BaSn2O4H2 in #11, oxygen-site carbon, Wyckoff position 2e at (0.79, 0.25, 0.71)
functional: r²SCAN+rVV10 with HSE06 band edges
zero-phonon energy for electron capture at a centre of charge +2: 1.96 eV
d_FC (electron capture, initial charge state +2): 1.20 eV
PL peak position for radiative electron capture by the +2 charge state: 0.77 eV
full width at half maximum of the emission band at room temperature for electron capture at charge +2: 0.61 eV

ScAl7N8 in Cm, Al vacancy, site 2a at 0.51 0 0.01
functional: r²SCAN with HSE06 band edges
remark: further charges may be stable
zero-phonon energy for electron capture at a centre of charge -2: 2.35 eV
d_FC (electron capture, initial charge state -2): 0.73 eV
average vibrational quantum for electron capture by a centre of charge -2: 77 meV
lower bound on the Huang–Rhys factor S for electron capture in charge state -2: 9.5
classical electron capture barrier for charge state -2: 0.91 eV
PL peak position for radiative electron capture by the -2 charge state: 1.63 eV

SnBe2SiAs4 in #82, vacant beryllium site, on the 2c site with fractional coordinates (0, 0.5, 0.25)
functional: r²SCAN with HSE06 band edges
remark: further charges may be stable
zero-phonon energy for electron capture at a centre of charge 0: 0.89 eV
d_FC (electron capture, initial charge state 0): 0.89 eV
average vibrational quantum for electron capture by a centre of charge 0: 14 meV
lower bound on the Huang–Rhys factor S for electron capture in charge state 0: 63.1
classical electron capture barrier for charge state 0: 0.00 eV

InMg2CuS4 in #121, magnesium-on-indium antisite
functional: r²SCAN with HSE06 band edges
remark: further charges may be stable
zero-phonon energy for electron capture at a centre of charge 0: 1.75 eV
d_FC (electron capture, initial charge state 0): 0.15 eV
PL peak position for radiative electron capture by the 0 charge state: 1.60 eV
full width at half maximum of the emission band at room temperature for electron capture at charge 0: 0.21 eV

platinum disulfide in #166, sulfur-site bromine
functional: r²SCAN+rVV10 with HSE06 band edges
zero-phonon line for hole capture in charge state 0: 1.16 eV
relaxation energy for hole capture in charge state 0: 0.39 eV
mean phonon energy ħω for hole capture at q = 0: 26 meV
Huang–Rhys factor (lower bound) for hole capture in the 0 charge state: 14.8
classical barrier height E_b for nonradiative h⁺ capture at q = 0: 0.38 eV
emission peak energy for radiative hole capture in charge state 0: 0.77 eV

CuPt-type In0.5Ga0.5P, native gallium interstitial
functional: r²SCAN with HSE06 band edges
remark: further charges may be stable
zero-phonon energy for electron capture at a centre of charge +2: 0.91 eV
d_FC (electron capture, initial charge state +2): 0.24 eV
PL peak position for radiative electron capture by the +2 charge state: 0.66 eV
full width at half maximum of the emission band at room temperature for electron capture at charge +2: 0.27 eV

Li2HPO3·H2O in #14, vacant lithium site, Wyckoff position 4e at (0.31, 0.16, 0.44)
functional: r²SCAN+rVV10 with HSE06 band edges
remark: further charges may be stable
zero-phonon energy for electron capture at a centre of charge 0: 5.61 eV
d_FC (electron capture, initial charge state 0): 1.33 eV
average vibrational quantum for electron capture by a centre of charge 0: 90 meV
lower bound on the Huang–Rhys factor S for electron capture in charge state 0: 14.7
classical electron capture barrier for charge state 0: 3.45 eV
PL peak position for radiative electron capture by the 0 charge state: 4.28 eV

Na3OCl in Pm-3m, N on O's site
functional: r²SCAN with HSE06 band edges
zero-phonon line for hole capture in charge state -1: 2.96 eV
relaxation energy for hole capture in charge state -1: 0.99 eV
mean phonon energy ħω for hole capture at q = -1: 28 meV
Huang–Rhys factor (lower bound) for hole capture in the -1 charge state: 34.9
classical barrier height E_b for nonradiative h⁺ capture at q = -1: 0.99 eV
emission peak energy for radiative hole capture in charge state -1: 1.98 eV